Simulation summary

[harmonic transition-state theory on rev-vdW-DF2] the reaction Ru(acac)2(CO)2* → Ru(CH3C(O)CHC(CH2)O)(acac)(CO)2* + H* on Ru(10-15) precovered with 8.9 H per nm², 1.69 nm² cell, acac: acetylacetonate (remark: this method missed its lab check on clean surfaces' barriers; any barrier to entering the layer is left out; may be too fast, as any rise to the separated fragments isn't counted): common logarithm of the reaction probability per surface collision from the gas phase at 300 °C, layer blocking not included = 0.0
[harmonic transition-state theory on rev-vdW-DF2] the reaction HI* → H* + I* on Mo(110) precovered with 1.7 C6H6 per nm², 1.75 nm² cell (remark: this method missed its lab check on clean surfaces' barriers; any barrier to entering the layer is left out): common logarithm of the reaction probability per surface collision from the gas phase at 300 °C, layer blocking not included = 0.0
[harmonic transition-state theory on rev-vdW-DF2] elementary step Ir(acac)3* → Ir(acac)2* + acac* on Ir(111) with 3.1 C₂H₅ nm⁻² preadsorbed, 1.61 nm² cell, acac: acetylacetonate (remark: this method missed its lab check on clean surfaces' barriers; any barrier to entering the layer is left out; DFT didn't follow the whole path; may be too fast, as any rise to the separated fragments isn't counted): common logarithm of the reaction probability per surface collision from the gas phase at 300 °C, layer blocking not included = -12.1